1. amorphous Al$_2$O$_3$ capped with amorphous HfO$_2$, O atom (bonded to 2 Al at 1.85 to 2.04 Å and 1 Hf at 2.19 Å; 2.3 Å from the defect's centre; 1.2 Å into the amorphous Al2O3 from the interface) at an O vacancy (charge +2; 0.5 Å into the amorphous Al2O3 from the interface) in a stack: HSE06 hybrid DFT (remark: one small model of the interface; includes a wider rearrangement of the stack) ground-state IAO charge of O -0.84 e
2. Si(001) with an overlayer of SiO$_2$ (model 3), O atom (bonded to 2 Si at 1.61 to 1.62 Å with an angle of 139°; 3.8 Å from the defect's centre; 3.0 Å into the amorphous SiO2 from the interface) at a Si dangling bond (backed by three Si, a centre of the Pb family) with added Cl (charge 0; 0.2 Å into the Si from the interface) in a stack: HSE06 hybrid DFT (remark: one small model of the interface) ground-state IAO charge of O -0.92 e
3. amorphous Al2O3 on monolayer MoS2, O atom (bonded to 4 Al at 1.87 to 2.25 Å; 3.1 Å into the amorphous Al2O3 from the interface) in a stack: HSE06 on HSE06+D3(BJ) geometries (remark: one small model of the interface) ground-state IAO charge of O -0.88 e
4. monoclinic HfO$_2$(001) slab supported on non-crystalline SiO$_2$, O atom (bonded to 4 Hf at 2.07 to 2.30 Å; 2.1 Å from the defect's centre; 5.2 Å into the monoclinic HfO2 from the interface) at interstitial H (charge -1; 4.5 Å into the monoclinic HfO2 from the interface) in a stack: HSE06 hybrid DFT (remark: one small model of the interface) ground-state IAO charge of O -0.77 e
5. amorphous La2O3 on amorphous SiO2, O atom (bonded to 2 Si at 1.59 to 1.60 Å with an angle of 148°; 5.6 Å into the amorphous SiO2 from the interface) in a stack: HSE06 hybrid DFT (remark: one small model of the interface) ground-state IAO charge of O -0.91 e
6. Si(001)/SiO$_2$/Al$_2$O$_3$ stack, O atom (bonded to 2 Si at 1.60 to 1.67 Å with an angle of 139°; 3.3 Å from the defect's centre; 0.8 Å into the amorphous SiO2 from the Si/SiO2 interface at the channel's lower face) at a Si dangling bond (backed by three Si) (charge -1; 0.3 Å into the Si from the Si/SiO2 interface at the channel's lower face) in a stack: HSE06 hybrid DFT (remark: one small model of the interface) ground-state IAO charge of O -0.89 e
7. Si(001)/SiO$_2$/HfO$_2$ stack, O atom (bonded to 1 Si at 1.56 Å and 1 Hf at 2.01 Å with an angle of 126°; 0.1 Å into the amorphous HfO2 from the SiO2/HfO2 interface nearest the channel's upper face) in a stack: HSE06 hybrid DFT (remark: one small model of the interface) ground-state IAO charge of O -0.86 e
8. amorphous InGaZn$_4$O$_7$ capped with amorphous HfO$_2$, O atom (bonded to 3 Zn at 1.92 to 2.22 Å and 1 Hf at 2.17 Å; 3.3 Å from the defect's centre; 1.2 Å into the amorphous InGaZn4O7 from the interface) at an O vacancy with added 2 H (charge +2; 0.1 Å into the amorphous InGaZn4O7 from the interface) in a stack: HSE06 hybrid DFT (remark: one small model of the interface; includes a wider rearrangement of the stack) ground-state IAO charge of O -1.21 e
9. amorphous InGaZn$_4$O$_7$ capped with amorphous Al$_2$O$_3$, O atom (bonded to 1 Al at 1.78 Å, 1 Ga at 1.84 Å and 1 Zn at 2.03 Å; 3.4 Å from the defect's centre; 1.2 Å into the amorphous InGaZn4O7 from the interface) at an O vacancy with added NH (charge 0; at the interface) in a stack: HSE06 hybrid DFT (remark: one small model of the interface; includes a wider rearrangement of the stack; atoms move off their sites) ground-state IAO charge of O -0.96 e
10. a-SiO$_2$/β-Ga$_2$O$_3$(010), O atom (bonded to 2 Si at 1.59 to 1.61 Å with an angle of 156°; 1.6 Å into the amorphous SiO2 from the interface) in a stack: HSE06 hybrid DFT (remark: one small model of the interface) ground-state IAO charge of O -0.91 e
11. HfO$_2$/In-terminated InAs(001), O atom (bonded to 2 Hf at 1.92 to 2.01 Å with an angle of 138°; 2.6 Å into the amorphous HfO2 from the interface) in a stack: HSE06 hybrid DFT (remark: one small model of the interface) ground-state IAO charge of O -0.74 e
12. SiO2 on Si0.5Ge0.5(001) strained to Si, O atom (bonded to 2 Si at 1.57 to 1.75 Å with an angle of 136°; 2.3 Å from the defect's centre; 3.1 Å into the amorphous SiO2 from the interface) at interstitial H (charge -1; 4.5 Å into the amorphous SiO2 from the interface) in a stack: HSE06 hybrid DFT (remark: one small model of the interface; the alloy is an ordered stand-in) ground-state IAO charge of O -0.94 e
13. Al$_2$O$_3$ on the cation-terminated (001) face of In$_{0.5}$Ga$_{0.5}$As, O atom (bonded to 3 Al at 1.77 to 1.92 Å; 5.5 Å from the defect's centre; 5.2 Å into the amorphous Al2O3 from the interface) at an O vacancy (charge 0; 5.8 Å into the amorphous Al2O3 from the interface) in a stack: HSE06 hybrid DFT (remark: one small model of the interface; the alloy is an ordered stand-in) ground-state IAO charge of O -0.90 e
14. amorphous Al$_2$O$_3$ with an orthorhombic Hf$_{0.5}$Zr$_{0.5}$O$_2$(100) overlayer, O atom (bonded to 2 Al at 1.77 to 1.94 Å, 1 Zr at 2.13 Å and 1 Hf at 2.33 Å; 0.1 Å into the amorphous Al2O3 from the interface) in a stack: HSE06 hybrid DFT (remark: one small model of the interface; the alloy is an ordered stand-in) ground-state IAO charge of O -0.85 e
15. amorphous InGaZnO$_4$ capped with amorphous Al$_2$O$_3$, O atom (bonded to 3 Al at 1.80 to 1.98 Å; 4.7 Å from the defect's centre; 1.2 Å into the amorphous Al2O3 from the interface) at an O vacancy (charge +2; 2.0 Å into the amorphous Al2O3 from the interface) in a stack: HSE06 hybrid DFT (remark: one small model of the interface; includes a wider rearrangement of the stack) ground-state IAO charge of O -0.89 e
16. Al$_2$O$_3$/4H-SiC(0001), O atom (bonded to 3 Al at 1.77 to 1.83 Å; 4.8 Å into the amorphous Al2O3 from the interface at the C face (000-1) of 4H-SiC) in a stack: HSE06 hybrid DFT (remark: one small model of the interface) ground-state IAO charge of O -0.90 e